DFT results

Task: estimate the DFT-LDA result for polar orthorhombic Hf₀.₅Zr₀.₅O₂ (space group Pca2_1) with 3.12% of the cations replaced by Ba and 6.25% by Ta (stress-free, one quasi-random Zr15Hf14Ta2BaO64 cell) (remark: not checked against measurements).
Answer: Hill bulk modulus 217 GPa and Hill shear modulus 107 GPa

Q: What does r2SCAN meta-GGA give for gallium-doped Hf₀.₂₅Zr₀.₇₅O₂ in the polar Pca2_1 phase, Ga on 6.25% of cation sites with compensating V_O on 1.56% of O sites (stress-free, one quasi-random Zr23Hf7Ga2O63 cell) (remark: not checked against measurements)?
A: The Hill bulk modulus is 193 GPa and the Hill shear modulus is 89 GPa.

Task: estimate the DFT (PBEsol) result for polar orthorhombic (Pca21) Hf₀.₅Zr₀.₅O₂ with La on 6.25% of the cation sites and H on 3.12% of the anion sites (stress-free, one quasi-random Hf15Zr15La2O62H2 cell) (remark: not checked against measurements).
Answer: Hill bulk modulus 201 GPa and Hill shear modulus 100 GPa

Q: What does DFT-LDA give for polar orthorhombic (Pca21) ZrO2 with Sr on 6.25% of the cation sites and W on 6.25% of the cation sites (stress-free, one quasi-random Zr28Sr2W2O64 cell) (remark: not checked against measurements; uncertain, as one strain is very soft)?
A: The Hill bulk modulus is 208 GPa and the Hill shear modulus is 98 GPa.

Q: What does r2SCAN+rVV10 give for tetragonal ZrO₂:Ca,Mo (P42/nmc, 6.25% Ca and 6.25% Mo relative to all cations) (stress-free, one quasi-random Zr28Ca2Mo2O64 cell) (remark: not checked against measurements)?
A: The Hill bulk modulus is 172 GPa and the Hill shear modulus is 47 GPa.